Simulation summary

Formula	Symmetry	Method	Calculated band-gap energy (incl. SOC) [eV]
Ba2Ir4GaGe4	Cmcm	r2SCAN meta-GGA	0.00
SrAg4Sb2	R-3m	HSE06 hybrid DFT	0.00
AuMgSc2	P4/mmm, no. 123	r2SCAN meta-GGA	0.00
PtAcP	P6_3/mmc, no. 194	r2SCAN meta-GGA	0.00